Calculated properties

Calculations on the reaction Ni(tmeda)Cl2* → NiCl2* + tmeda* on Al/Ni-terminated NiAl(110) precovered with 21.9 Ni per nm² (1.64 nm² cell, tmeda: tetramethylethylenediamine) with RPBE//rev-vdW-DF2 (remark: may include the slab's own magnetism; the path may rise further; only an estimate, as no saddle converged; may be bound too weakly, as this method favours another spin; the top lies below the separated reactants or products) yield a transition-state energy referenced to the vapor-phase reactant of -0.84 eV.

Calculations on the reaction N-TaCl4* + N2H4 → N-TaCl3(NHNH2)* + HCl (co-reactant's ligand exchange; following N-H* + TaCl5 → N-TaCl4* + HCl; the grafted Ta is bonded to one N of the surface; one surface proton has also moved) on β-Si$_3$N$_4$(0001) slab with 6.0 NH$_2$ and 6.0 NH surface sites per nm² (lateral cell size 1.50 nm²) with r2SCAN+rVV10 (remark: not checked against measurements) yield a binding energy of the reactant to the surface (negative if bound) of -1.03 eV and a ΔE$_{rxn}$ (separated reactants → separated products, best site found) of 0.47 eV.

With DD-PBE0 on HSE06 geometries, we obtain for a Ga$_\text{P}$ center in zinc blende InP in F$\bar{4}$3m (charge 0, spin 1, about C3v symmetry, nucleus: In with 4 P at 2.56 Å, 4.92 Å from the atom with the most spin, mean of 3 alike) (remark: the ground state is unsure) a N↑ − N↓ in the atom's Voronoi cell of -0.001 electrons.

With r2SCAN on HSE06 geometries, we obtain for a Mo$_\text{Si}$ center in 4H-SiC (4H polytype, charge -1, spin 3/2, on the quasi-cubic site of Si, about Cs symmetry, nucleus: Si with 4 C at 1.83 to 1.89 Å, 3.12 Å from the atom with the most spin, mean of 2 alike) a N↑ − N↓ in the atom's Voronoi cell of 0.036 electrons.

Calculations on one adsorbed gold atom at a step with a triangular microfacet (B type) on the (0001) surface of magnesium with transition-state theory on PBEsol with r2SCAN+rVV10's prefactor (remark: the same calculation in r2SCAN+rVV10 missed its lab check on barriers; the adatom is metastable, as it's lower once it enters or rearranges the surface) yield a rate constant k(25 °C) per path for descent of the step by hopping of 570000 s⁻¹, a rate constant k(100 °C) per path for descent of the step by hopping of 1.1e+07 s⁻¹, a rate constant k(250 °C) per path for descent of the step by hopping of 3.4e+08 s⁻¹ and a rate constant k(400 °C) per path for descent of the step by hopping of 2.2e+09 s⁻¹.

Calculations on the dissociation of adsorbed HCOOH into adsorbed COOH and H on Rh(211) at an EtCp precoverage of 1.7 nm⁻² (lateral cell area: 1.78 nm²) with optB88-vdW//rev-vdW-DF2 (remark: not checked against measurements) yield a reaction energy relative to isolated adsorbed species, without coadsorbate interactions of -0.60 eV.

With r²SCAN, we obtain for vacancy-mediated migration of Bi in cubic Mo in Im$\bar{3}$m (on the Mo sublattice, in a pair with one Mo vacancy) a Q$_{Bader}$(Bi), lowest-energy state of -0.33 e, a Bi magnetic moment in the lowest-energy configuration of 0 μ_B, a ground-state relaxation volume of 0.6 Å3 and a shortest Bi–Mo interatomic distance in the most stable configuration of 2.76 angstrom.

With r²SCAN, we obtain for an O atom (bonded to 2 In and 2 Zn; 2.54 Å from the defect) at interstitial H (charge -1; as H on metal; nearest metals In at 1.9 Å, In at 2.5 Å, In at 2.5 Å, Zn at 2.5 Å and Ga at 2.7 Å) in a-In–Ga–Zn–O with cation ratio In:Ga:Zn = 2:1:3 (remark: such values missed their lab check; a learned potential made the glass; usually not the lowest form at this charge) a ¹⁷O quadrupole coupling C_Q (eQV_zz/h) of 1.99 MHz and a quadrupolar asymmetry parameter η$_Q$ of 0.77.

Calculations on a C$_\text{i}$ center in tetragonal InAlP$_2$ in P$\bar{4}$m2 with DD-RSH-CAM (remark: a lower state may be missing; a charge may not be stable; this method missed its lab check) yield a charge-state transition level (+2/+1) referenced to the VBM of 0.20 eV, a charge-state transition level (+2/+1) under the CBM of 2.17 eV, a charge-state transition level (−1/−2) referenced to the VBM of 2.34 eV and a charge-state transition level (−1/−2) under the CBM of 0.04 eV.

Calculations on a Zn atom (bonded to 4 O at 1.95 to 2.09 Å) in amorphous In-Zn oxide (In:Zn = 1:1) (defect-free, quenched sample 6) with r²SCAN (remark: such values missed their lab check; a learned potential made the glass; the sign means little, as η is near 1) yield a ⁶⁷Zn NQCC (C_Q) of 21.8 MHz and a quadrupolar asymmetry parameter η$_Q$ of 0.93.

With binary-encounter-Bethe (BEB) theory on Hartree-Fock orbitals with an ωB97M-V threshold, we obtain for gaseous LaCl2(NEt2) (name: dichloro(diethylamido)lanthanum) (remark: not checked against measurements) a total electron impact ionisation cross-section at 10 eV of 0.345 Å², a total electron impact ionisation cross-section at 12 eV of 0.906 Å², a total electron impact ionisation cross-section at 15 eV of 3.69 Å², a total electron impact ionisation cross-section at 20 eV of 9.07 Å², a total electron impact ionisation cross-section at 30 eV of 16.4 Å² and a total electron impact ionisation cross-section at 50 eV of 22.7 Å².

Calculations on an O atom (bonded to 3 Ga and 1 Zn; 3.14 Å from the defect) at an O vacancy holding one H (charge -1; as H on metal; the missing O was bonded to 3 Ga; nearest metals Ga at 1.2 Å, Ga at 1.8 Å, Ga at 2.8 Å, Ga at 2.9 Å and Zn at 3.5 Å) in Ga-Zn-O in the amorphous phase (Ga:Zn at. ratio 2:1) with LAK on r2SCAN geometries (remark: such values missed their lab check; a learned potential made the glass; metals trap two of the electrons; the sign means little, as η is near 1) yield a ¹⁷O quadrupole coupling C_Q (eQV_zz/h) of 2.77 MHz.

Calculations on the gas-phase dissociative electron attachment e⁻ + BMe2(hfac) → BMe(hfac)⁻ + CH3 (hfac: hexafluoroacetylacetonato) with PBE0-D3(BJ)//ωB97X-D3(BJ) (remark: not checked against measurements) yield a thermochemical threshold at 0 K of -0.11 eV.

Calculations on gaseous SiEt(NMe2)3 (name: tris(dimethylamino)(ethyl)silane) with G0W0@ωB97X-D3(BJ)//ωB97X-D3(BJ) yield an IE of occupied level 13, numbered from the top with degenerate levels merged of 14.7 eV, an IE of occupied level 14, numbered from the top with degenerate levels merged of 14.9 eV, an IE of occupied level 15, numbered from the top with degenerate levels merged of 15.3 eV, an IE of occupied level 16, numbered from the top with degenerate levels merged of 15.6 eV, an IE of occupied level 17, numbered from the top with degenerate levels merged of 16.0 eV and an IE of occupied level 18, numbered from the top with degenerate levels merged of 17.1 eV.

Calculations on Fe substituting for W at the (112) coherent twin boundary in cubic W in Im$\bar{3}$m with PBEsol on r2SCAN geometries (remark: not checked against measurements) yield a segregation energy at the site closest to the fault plane (negative = bound) of 0.045 eV and an E$_{seg}$ at the most stable site near the fault, negative for binding of -0.339 eV.

Calculations on gaseous OsO2Cl (name: chlorodioxoosmium) with binary-encounter-Bethe (BEB) theory on G0W0 levels//ωB97X-D3(BJ) (remark: not checked against measurements) yield a total electron impact ionisation cross-section at 100 eV of 10.9 Å², a total electron impact ionisation cross-section at 200 eV of 9.04 Å², a total electron impact ionisation cross-section at 500 eV of 5.52 Å² and a total electron impact ionisation cross-section at 1000 eV of 3.40 Å².

Calculations on the Ge$_\text{Ga}$-Zn$_\text{Ga}$ associate in monoclinic Ga$_2$O$_3$ (charge 0, on the Ga site with 4 O at 1.84 to 1.87 Å, atom: Ge with 4 O at 1.74 to 1.79 Å, part of the defect) with HSE06 ΔSCF on r2SCAN geometries (remark: such values missed their lab check) yield a ΔE$_B$(Ge 2p) relative to Ge_Ga (q = +1) of -0.53 eV.

With harmonic transition-state theory on RPBE//rev-vdW-DF2, we obtain for the reaction Ru(acac)2(CO)2* → Ru(acac)2(CO)* + CO* on Al-terminated RuAl(100) precovered with 4.3 C2H5 per nm² (1.61 nm² cell, acac: acetylacetonate) (remark: may be too fast, as any rise to the separated fragments isn't counted; the reactant is unbound in this method, so this means little) a log10 of the rate constant of the forward reaction in s⁻¹ at 200 °C of -11.4, a log10 of the rate constant of the forward reaction in s⁻¹ at 300 °C of -7.2 and a log10 of the rate constant of the forward reaction in s⁻¹ at 400 °C of -4.3.

Calculations on thermal ALD of Ir on Ir(211) using Ir(C$_2$H$_4$)$_2$(acac) and N$_2$H$_4$ (doses: 10 Pa for 2 s then 100 Pa for 10 s, with 5 s purges, acac: acetylacetonate) with a mean-field microkinetic model on rev-vdW-DF2 (worse than guessing on published processes) (remark: this model missed its lab check; every site acts as a step edge in the model; the model has no sink for the precursor's carbon, so any that stays limits growth; self-limited growth, with solid C favoured) yield a net GPC (Ir, 200 °C) of 0.45 atoms/nm² and a net GPC (Ir, 300 °C) of 0.99 atoms/nm².

With B2GP-PLYP-D3(BJ)//ωB97X-D3(BJ), we obtain for gaseous ScCl2(NMe2) (name: dichloro(dimethylamido)scandium) (remark: not checked against measurements) a vertical ionization energy of 8.91 eV, an IE_ad of 8.28 eV, an EA_v of 0.79 eV, an adiabatic electron affinity EA_ad of 1.01 eV and an anion vertical detachment energy of 1.19 eV.

With r2SCAN ΔSCF on r2SCAN+rVV10 geometries, we obtain for a surface In atom (bonded to 5 O, and to F of the adsorbate; 1.0 Å below the adsorbate-free surface's top heavy atom; one of 2 alike) beside intact adsorbed MoF6 on bare bixbyite In2O3(111) (coverage 0.56 per nm²) (remark: its lab check passed, but had no case like this; partly dissociated, with a bond stretched by over 18%; at best metastable, as a reacted form is lower; a bond of the surface opens) an In 3d5/2 binding energy shift relative to the substrate peak of 0.14 eV, an initial-state contribution to the In 3d5/2 core-level shift relative to the substrate peak of -0.06 eV and a core-hole screening contribution to the In 3d5/2 BE shift relative to the substrate signal of 0.20 eV.

With PBEsol on HSE06 geometries, we obtain for Si on Ga's site next to interstitial N in wurtzite GaN in P63mc (charge +1, spin 1/2, about Cs symmetry, nucleus: Ga with 4 N at 1.96 Å, 2.9 Å from the atom with the most spin) (remark: the sign means little, as η is near 1) a ⁶⁹Ga quadrupole coupling constant of 3.80 MHz.

Calculations on substitutional N on an O site near the amorphous HfO$_2$/amorphous InGa$_3$Zn$_2$O$_8$ interface (d = 1.1 Å from interface 1 into a-HfO$_2$, local coordination 3 × Hf) with HSE06 (remark: one site in one model) yield a spin-only total magnetic moment of the supercell, charge state +1 of 0.00 μ_B, a closest-neighbor bond length of the N atom, to O, charge state +1 of 1.524 angstrom and a q$_{IAO}$(N), charge state +1 of -0.69 e.

Calculations on a Ga atom (neighbours O at 1.77, 1.87 and 1.90 Å; H at 1.74 Å; nearest metal Ga at 3.15 Å; 1.74 Å from the defect) at an O vacancy holding one H (charge +1; as H on metal; the missing O was bonded to 1 In and 2 Ga; nearest metals Ga at 1.8 Å, Ga at 1.9 Å, In at 2.4 Å, Ga at 3.2 Å and Ga at 3.5 Å) in a-In–Ga–Zn–O with cation ratio In:Ga:Zn = 1:4:1 with HSE06 ΔSCF on r2SCAN geometries (remark: not checked against measurements; a learned potential made the glass; without the cell's charged background, about 0.2 eV higher per unit of positive charge) yield a Ga 2p XPS binding energy shift vs. the mean over Ga atoms in the defect-free film of 0.41 eV.

Calculations on the third transition state in the aqueous cleavage of the Si-Si bond of SiH(OH)-Si on an edge of a ten-atom cage cut from silicon and capped with H, as on a (100) face (a cluster model of silicon) by water (helped by H3PO4) (3 further explicit waters, etchant at 1 mol/L, associative path; at this point: 2 H transfers) with ωB97M-V/SMD//B3LYP-D4 yield an IAO charge on the central Si atom of 1.24 e and a charge of the departing Si atom in the intrinsic atomic orbital basis of -0.23 e.

With r²SCAN, we obtain for oxygen vacancy near the a-SiO$_2$/a-InGaZnO$_4$ interface (at a depth of 1.5 Å in amorphous SiO$_2$ from interface 2) (remark: one site in one model; one charge is only metastable; includes a wider rearrangement of the stack; the carrier is trapped on other atoms nearby; the same calculation in HSE06 missed its lab check) an E(+1/0) − E$_V$, with E$_V$ of amorphous InGaZnO$_4$ of 2.01 eV.

With rev-vdW-DF2, we obtain for the reaction Si3H8* → SiH3SiHSiH3* + H* on Ni-terminated δ-Ni2Si(100) (axes b < a < c) precovered with 2.9 CH2CHCH2 per nm² (1.05 nm² cell) (remark: not checked against measurements; the layer rearranges into a higher form than its reference, and a lower one may exist; an adsorbate has partly split; it may split as it lands; an adsorbed state may be short-lived) a reaction energy relative to isolated adsorbed species, without coadsorbate interactions of -0.13 eV.

Calculations on a Cr$_\text{Si}$ center in zinc blende SiGe (an ordered alloy, charge -1, spin 3/2, about C3v symmetry, nucleus: Si with 4 Ge at 2.37 to 2.41 Å, 3.87 Å from the atom with the most spin, mean of 3 alike) with r2SCAN on HSE06 geometries (remark: may be spin-contaminated; the isotropic part lacks core polarization) yield an isotropic hyperfine interaction with the ²⁹Si nucleus of -4.37 MHz and an axial component b of the ²⁹Si hyperfine tensor (A∥ = a + 2b) of 0.27 MHz.

Calculations on a surface F atom (bonded to 3 Zn; 1.2 Å below the adsorbate-free surface's top heavy atom; one of 2 alike) beside reacted HBr (split into Br (on Zn) and H (on O)) on fluorinated wurtzite ZnO(10-10), with 11.9 F per nm² (coverage 0.75 per nm²) with r2SCAN ΔSCF on r2SCAN+rVV10 geometries (remark: its lab check passed, but had no case like this; the surface is metastable, as it has a lower form; other products may be lower) yield a F 1s binding energy (referenced to the vacuum level of the adsorbate-free surface, calibrated to one measured line) of 691.33 eV.

With r2SCAN ΔSCF on r2SCAN+rVV10 geometries, we obtain for an N atom (bonded to 2 C and Sn, and to Ge of the surface; one of 2 alike) of intact adsorbed Sn(NMe2)4 on clean Ge(100)-p(2×2) surface with asymmetric dimers (adsorbate coverage of 0.78 per nm²) (remark: not checked against measurements; at best metastable, as a reacted form is lower; less sure, as electrons probably drifted into a level that the hole pulls down) a N 1s binding energy shift with respect to N bound to 2 C and one Sn in gas-phase TDMASn of 0.57 eV and a relaxation contribution to the N 1s BE shift relative to N bonded to 2 C and Sn in the free Sn(NMe2)4 molecule of -2.50 eV.

Calculations on a surface O atom (bonded to H and 2 Al, and to Hf of the adsorbate; level with the adsorbate-free surface's top heavy atom) beside the adsorbed product of the step O-H* + O-Hf(OH)3* → (O)2Hf(OH)2* + H2O (earlier: HfCl4 binds at O-H and loses Cl as HCl, then H2O replaces the grafted group's Cl with OH, releasing HCl (three times)) on surface-hydroxylated (0001) α-Al$_2$O$_3$ (areal density of bridging OH = 15.3 nm⁻²) (adsorbate coverage of 0.73 per nm²) with HSE06 ΔSCF on r2SCAN+rVV10 geometries (remark: its lab check passed, but had no case like this; the product may have lower forms) yield an O 1s binding energy (referenced to the vacuum level of the adsorbate-free surface, calibrated to one measured line) of 536.38 eV and an O 1s binding energy shift relative to the substrate peak of 2.22 eV.

Calculations on the recoil ejection of HfF4 from the surface of a-HfO$_2$ with 6.7 OH per nm², modified by swapping OH for F at 6.7 per nm² (HfF$_4$ kicked as a unit along the outward surface normal, shared ligands included, bound by 2 Hf-O and 3 F-Hf bonds, Hf 1.90 Å below the topmost atom, 1.19 nm² supercell, T = 0 K) with PBEsol on r2SCAN geometries (remark: not checked against measurements; a learned potential made the glass) yield a frozen-geometry removal energy E$_{rem}$ of neutral HfF$_4$ of 12.18 eV.